TlKTe3 in P1, No. 1 by r2SCAN meta-GGA -> volume 37.8 Å³ per atom